r2SCAN predicts that SrSn4(PO4)6 (R-3, rhombohedral) has an atomic volume of 13.4 Å3/atom.
r2SCAN gives ZnIn6Bi (C2/m, monoclinic) an atomic volume of 26.1 Å3/atom.
r2SCAN predicts that ScPt6Cu5 (P2/m, monoclinic) has an atomic volume of 14.0 Å3/atom.
r2SCAN predicts that Ba2RuNbO6 (Fm-3m) has an atomic volume of 13.3 Å3/atom.
r2SCAN+U predicts that FeAlTiO5 (Cmc21, orthorhombic) has an atomic volume of 10.8 Å3/atom.
r2SCAN+rVV10 predicts that Rb3Ac3UTe8 (R-3m, rhombohedral) has an atomic volume of 44.7 Å3/atom.
r2SCAN gives CaAu12In6 (R-3) an atomic volume of 20.4 Å3/atom.
r2SCAN gives CsSr2IO6 (R3, rhombohedral) an atomic volume of 18.0 Å3/atom.
r2SCAN gives Mg2ZrIn3 (Cmmm) an atomic volume of 21.7 Å3/atom.
r2SCAN gives RbNi2S3 (R-3m, rhombohedral) an atomic volume of 21.3 Å3/atom.
r2SCAN gives YMg4Al2 (Cmmm) an atomic volume of 22.5 Å3/atom.
r2SCAN gives FeAt3O9 (P63, hexagonal) an atomic volume of 14.1 Å3/atom.